Calculations on CsFeO2 (P42/ncm) with r2SCAN+U yield an energy gain of noncollinear order over the lowest collinear state of 19.3 meV per magnetic atom, a noncollinear stabilization energy with the crystal structure held fixed of 15.7 meV per magnetic atom, an energy gain of noncoplanar order over the lowest coplanar or collinear state of 0.0 meV per magnetic atom, an E(trial's own order) − E(lowest order found, collinear or not) of 19.3 meV per magnetic atom, an angle between the closest noncollinear magnetic moments of 135 deg and a net magnetic moment per magnetic atom with unconstrained spin directions of 0.00 μB.
Calculations on ErMn2Ge2 (I4/mmm) with r2SCAN meta-GGA yield an energy gain of noncollinear order over the lowest collinear state of 95.2 meV per magnetic atom, a noncollinear stabilization energy with the crystal structure held fixed of 94.2 meV per magnetic atom, an energy gain of noncoplanar order over the lowest coplanar or collinear state of 0.0 meV per magnetic atom, an E(trial's own order) − E(lowest order found, collinear or not) of 95.2 meV per magnetic atom, an angle between the closest noncollinear magnetic moments of 91 deg and a stabilization energy of the lowest collinear or noncollinear state relative to the ferromagnet of 145 meV per magnetic atom.
Calculations on hexagonal Mn3Ge (P6_3/mmc) with DFT-LDA yield an energy gain of noncollinear order over the lowest collinear state of 18.8 meV per magnetic atom, a noncollinear stabilization energy with the crystal structure held fixed of 21.9 meV per magnetic atom, an energy gain of noncoplanar order over the lowest coplanar or collinear state of 0.0 meV per magnetic atom, an E(trial's own order) − E(lowest order found, collinear or not) of 33.8 meV per magnetic atom, an angle between the closest noncollinear magnetic moments of 120 deg and a net magnetic moment per magnetic atom with unconstrained spin directions of 0.00 μB.
With r2SCAN+U, we obtain for KCu3Mg2Ru2O12 (Pn-3) an energy gain of noncollinear order over the lowest collinear state of 0.0 meV per magnetic atom, a noncollinear stabilization energy with the crystal structure held fixed of 0.0 meV per magnetic atom, an energy gain of noncoplanar order over the lowest coplanar or collinear state of 0.0 meV per magnetic atom, an E(trial's own order) − E(lowest order found, collinear or not) of 0.0 meV per magnetic atom, a net magnetic moment per magnetic atom with unconstrained spin directions of 0.00 μB and a magnetisation with non-collinear order allowed of 0.00 T.
Calculations on CaZn3Fe8O16 (C2) with r2SCAN+U yield an energy gain of noncollinear order over the lowest collinear state of 0.0 meV per magnetic atom, a noncollinear stabilization energy with the crystal structure held fixed of 0.0 meV per magnetic atom, an energy gain of noncoplanar order over the lowest coplanar or collinear state of 0.0 meV per magnetic atom, an E(trial's own order) − E(lowest order found, collinear or not) of 0.0 meV per magnetic atom, a net magnetic moment per magnetic atom with unconstrained spin directions of 3.75 μB and a magnetisation with non-collinear order allowed of 1.13 T.
Calculations on magnesium ferrite (MgFe2O4) (I-43d) with r2SCAN meta-GGA yield an energy gain of noncollinear order over the lowest collinear state of 29.9 meV per magnetic atom, a noncollinear stabilization energy with the crystal structure held fixed of 36.4 meV per magnetic atom, an energy gain of noncoplanar order over the lowest coplanar or collinear state of 1.0 meV per magnetic atom, an E(trial's own order) − E(lowest order found, collinear or not) of 31.8 meV per magnetic atom, an angle between the closest noncollinear magnetic moments of 120 deg and a net magnetic moment per magnetic atom with unconstrained spin directions of 0.00 μB.
Calculations on antiperovskite manganese copper nitride (Pm-3m) with r2SCAN meta-GGA yield an energy gain of noncollinear order over the lowest collinear state of 44.8 meV per magnetic atom, a noncollinear stabilization energy with the crystal structure held fixed of 43.0 meV per magnetic atom, an energy gain of noncoplanar order over the lowest coplanar or collinear state of 13.5 meV per magnetic atom, an E(trial's own order) − E(lowest order found, collinear or not) of 44.8 meV per magnetic atom, an angle between the closest noncollinear magnetic moments of 85 deg and a net magnetic moment per magnetic atom with unconstrained spin directions of 2.10 μB.
With r2SCAN meta-GGA, we obtain for Ag7Mg7Fe3AlO3F27 (P3) an energy gain of noncollinear order over the lowest collinear state of 19.6 meV per magnetic atom, a noncollinear stabilization energy with the crystal structure held fixed of 26.5 meV per magnetic atom, an energy gain of noncoplanar order over the lowest coplanar or collinear state of 0.0 meV per magnetic atom, an E(trial's own order) − E(lowest order found, collinear or not) of 19.6 meV per magnetic atom, an angle between the closest noncollinear magnetic moments of 120 deg and a net magnetic moment per magnetic atom with unconstrained spin directions of 0.00 μB.
Calculations on Cs2Cr3Se4 (Cm) with r2SCAN meta-GGA yield an energy gain of noncollinear order over the lowest collinear state of 0.0 meV per magnetic atom, a noncollinear stabilization energy with the crystal structure held fixed of 0.0 meV per magnetic atom, an energy gain of noncoplanar order over the lowest coplanar or collinear state of 0.0 meV per magnetic atom, an E(trial's own order) − E(lowest order found, collinear or not) of 0.0 meV per magnetic atom, a net magnetic moment per magnetic atom with unconstrained spin directions of 0.00 μB and a magnetisation with non-collinear order allowed of 0.00 T.
Calculations on Mn3CrO6 (Ia-3) with r2SCAN meta-GGA yield an energy gain of noncollinear order over the lowest collinear state of 4.2 meV per magnetic atom, a noncollinear stabilization energy with the crystal structure held fixed of 5.2 meV per magnetic atom, an energy gain of noncoplanar order over the lowest coplanar or collinear state of 0.9 meV per magnetic atom, an E(trial's own order) − E(lowest order found, collinear or not) of 4.2 meV per magnetic atom, an angle between the closest noncollinear magnetic moments of 35 deg and a net magnetic moment per magnetic atom with unconstrained spin directions of 0.00 μB.
With r2SCAN meta-GGA, we obtain for MgFe2Ni3Sb3 (Imm2) an energy gain of noncollinear order over the lowest collinear state of 3.8 meV per magnetic atom, a noncollinear stabilization energy with the crystal structure held fixed of 0.0 meV per magnetic atom, an energy gain of noncoplanar order over the lowest coplanar or collinear state of 0.0 meV per magnetic atom, an E(trial's own order) − E(lowest order found, collinear or not) of 3.8 meV per magnetic atom, an angle between the closest noncollinear magnetic moments of 78 deg and a net magnetic moment per magnetic atom with unconstrained spin directions of 1.65 μB.
Calculations on YCu3InTc3O12 (R-3) with r2SCAN+U yield an energy gain of noncollinear order over the lowest collinear state of 3.7 meV per magnetic atom, a noncollinear stabilization energy with the crystal structure held fixed of 2.3 meV per magnetic atom, an energy gain of noncoplanar order over the lowest coplanar or collinear state of 0.0 meV per magnetic atom, an E(trial's own order) − E(lowest order found, collinear or not) of 3.7 meV per magnetic atom, an angle between the closest noncollinear magnetic moments of 139 deg and a net magnetic moment per magnetic atom with unconstrained spin directions of 0.62 μB.
Calculations on V3O4 (I4_1md) with r2SCAN+U yield an energy gain of noncollinear order over the lowest collinear state of 0.0 meV per magnetic atom, a noncollinear stabilization energy with the crystal structure held fixed of 0.0 meV per magnetic atom, an energy gain of noncoplanar order over the lowest coplanar or collinear state of 0.0 meV per magnetic atom, an E(trial's own order) − E(lowest order found, collinear or not) of 0.0 meV per magnetic atom, a net magnetic moment per magnetic atom with unconstrained spin directions of 0.00 μB and a magnetisation with non-collinear order allowed of 0.00 T.
With r2SCAN meta-GGA, we obtain for Cs2Ag4CdFe6F26 (R-3m) an energy gain of noncollinear order over the lowest collinear state of 10.6 meV per magnetic atom, a noncollinear stabilization energy with the crystal structure held fixed of 11.6 meV per magnetic atom, an energy gain of noncoplanar order over the lowest coplanar or collinear state of 0.0 meV per magnetic atom, an E(trial's own order) − E(lowest order found, collinear or not) of 11.0 meV per magnetic atom, an angle between the closest noncollinear magnetic moments of 120 deg and a net magnetic moment per magnetic atom with unconstrained spin directions of 0.00 μB.
Calculations on BaMn3S4 (P3_121) with r2SCAN meta-GGA yield an energy gain of noncollinear order over the lowest collinear state of 11.5 meV per magnetic atom, a noncollinear stabilization energy with the crystal structure held fixed of 12.5 meV per magnetic atom, an energy gain of noncoplanar order over the lowest coplanar or collinear state of 0.0 meV per magnetic atom, an E(trial's own order) − E(lowest order found, collinear or not) of 12.4 meV per magnetic atom, an angle between the closest noncollinear magnetic moments of 115 deg and a net magnetic moment per magnetic atom with unconstrained spin directions of 0.28 μB.
With r2SCAN+U, we obtain for MnFe3Sc4O12 (P31m) an energy gain of noncollinear order over the lowest collinear state of 12.3 meV per magnetic atom, a noncollinear stabilization energy with the crystal structure held fixed of 15.1 meV per magnetic atom, an energy gain of noncoplanar order over the lowest coplanar or collinear state of 0.0 meV per magnetic atom, an E(trial's own order) − E(lowest order found, collinear or not) of 12.3 meV per magnetic atom, an angle between the closest noncollinear magnetic moments of 120 deg and a net magnetic moment per magnetic atom with unconstrained spin directions of 0.00 μB.
With r2SCAN+U, we obtain for Fe3WO6 (Pa-3) an energy gain of noncollinear order over the lowest collinear state of 0.8 meV per magnetic atom, a noncollinear stabilization energy with the crystal structure held fixed of 1.0 meV per magnetic atom, an energy gain of noncoplanar order over the lowest coplanar or collinear state of 0.0 meV per magnetic atom, an E(trial's own order) − E(lowest order found, collinear or not) of 0.8 meV per magnetic atom, an angle between the closest noncollinear magnetic moments of 85 deg and a net magnetic moment per magnetic atom with unconstrained spin directions of 0.00 μB.
Calculations on Mn4OsIr2Ga (I-4m2) with r2SCAN meta-GGA yield an energy gain of noncollinear order over the lowest collinear state of 38.0 meV per magnetic atom, a noncollinear stabilization energy with the crystal structure held fixed of 36.9 meV per magnetic atom, an energy gain of noncoplanar order over the lowest coplanar or collinear state of 0.0 meV per magnetic atom, an E(trial's own order) − E(lowest order found, collinear or not) of 38.0 meV per magnetic atom, an angle between the closest noncollinear magnetic moments of 100 deg and a net magnetic moment per magnetic atom with unconstrained spin directions of 0.00 μB.
Calculations on Cu10Fe2Sc11ZrO25N (Pm) with r2SCAN+U yield an energy gain of noncollinear order over the lowest collinear state of 0.0 meV per magnetic atom, a noncollinear stabilization energy with the crystal structure held fixed of 0.0 meV per magnetic atom, an energy gain of noncoplanar order over the lowest coplanar or collinear state of 0.0 meV per magnetic atom, an E(trial's own order) − E(lowest order found, collinear or not) of 0.0 meV per magnetic atom, a net magnetic moment per magnetic atom with unconstrained spin directions of 0.00 μB and a magnetisation with non-collinear order allowed of 0.00 T.
Calculations on CsBi5Fe6O17 (C2) with r2SCAN+rVV10 yield an energy gain of noncollinear order over the lowest collinear state of 4.1 meV per magnetic atom, a noncollinear stabilization energy with the crystal structure held fixed of 2.9 meV per magnetic atom, an energy gain of noncoplanar order over the lowest coplanar or collinear state of 0.0 meV per magnetic atom, an E(trial's own order) − E(lowest order found, collinear or not) of 4.1 meV per magnetic atom, an angle between the closest noncollinear magnetic moments of 157 deg and a net magnetic moment per magnetic atom with unconstrained spin directions of 0.00 μB.
With r2SCAN+U, we obtain for Fe3AlO6 (Pna2_1) an energy gain of noncollinear order over the lowest collinear state of 6.3 meV per magnetic atom, a noncollinear stabilization energy with the crystal structure held fixed of 7.2 meV per magnetic atom, an energy gain of noncoplanar order over the lowest coplanar or collinear state of 0.0 meV per magnetic atom, an E(trial's own order) − E(lowest order found, collinear or not) of 6.3 meV per magnetic atom and a stabilization energy of the lowest collinear or noncollinear state relative to the ferromagnet of 212 meV per magnetic atom.
With r2SCAN meta-GGA, we obtain for FeRu2Pd (P-6m2) an energy gain of noncollinear order over the lowest collinear state of 0.0 meV per magnetic atom, a noncollinear stabilization energy with the crystal structure held fixed of 0.0 meV per magnetic atom, an energy gain of noncoplanar order over the lowest coplanar or collinear state of 0.0 meV per magnetic atom, an E(trial's own order) − E(lowest order found, collinear or not) of 0.0 meV per magnetic atom, a net magnetic moment per magnetic atom with unconstrained spin directions of 0.00 μB and a magnetisation with non-collinear order allowed of 0.00 T.